Computed values

MnCrV4O12 (space group P1); r2SCAN+U; mean on-site force constant Φ_ii of Mn: 143 N/m; mean on-site force constant Φ_ii of Cr: 284 N/m; mean on-site force constant Φ_ii of V: 666 N/m; mean on-site force constant Φ_ii of O: 230 N/m
Ag2MgSnSe4 (space group I-4); r2SCAN+rVV10; mean on-site force constant Φ_ii of Ag: 48 N/m; mean on-site force constant Φ_ii of Mg: 97 N/m; mean on-site force constant Φ_ii of Sn: 189 N/m; mean on-site force constant Φ_ii of Se: 117 N/m
epsilon-molybdenum trioxide; r2SCAN+rVV10; mean on-site force constant Φ_ii of Mo: 769 N/m; mean on-site force constant Φ_ii of O: 279 N/m
Sr2ZnBiP (space group P21/m); r2SCAN+rVV10; mean on-site force constant Φ_ii of Sr: 64 N/m; mean on-site force constant Φ_ii of Zn: 95 N/m; mean on-site force constant Φ_ii of Bi: 76 N/m; mean on-site force constant Φ_ii of P: 122 N/m
carbon dioxide (space group P42/mnm); r2SCAN+rVV10; mean on-site force constant Φ_ii of C: 1136 N/m; mean on-site force constant Φ_ii of O: 579 N/m
ErAuPb (space group F-43m); DFT (r2SCAN); mean on-site force constant Φ_ii of Er: 109 N/m; mean on-site force constant Φ_ii of Au: 112 N/m; mean on-site force constant Φ_ii of Pb: 113 N/m
W2Se3S (space group P-6m2); r2SCAN+rVV10; mean on-site force constant Φ_ii of W: 385 N/m; mean on-site force constant Φ_ii of Se: 212 N/m; mean on-site force constant Φ_ii of S: 210 N/m
Co2Pt2O7 (space group Fd-3m); r2SCAN+U; mean on-site force constant Φ_ii of Co: 118 N/m; mean on-site force constant Φ_ii of Pt: 729 N/m; mean on-site force constant Φ_ii of O: 248 N/m